Calculated properties

| Formula | Space group | Functional | Unscreened free-electron (Drude) plasma energy [eV] | Smallest principal Drude plasma energy ħω_p [eV] | LSPR quality factor −ε′/ε″ (λ = 633 nm) | Solar absorptance of an opaque sample [%] | Visible light transmission (VLT) through a 10 nm film [%] | Bandwidth of hyperbolic dispersion [eV] |
|---|---|---|---|---|---|---|---|---|
| BaAu5 | R32, no. 155 | r2SCAN meta-GGA | 4.11 | 3.77 | 0.67 | 41 | 41 | 0.00 |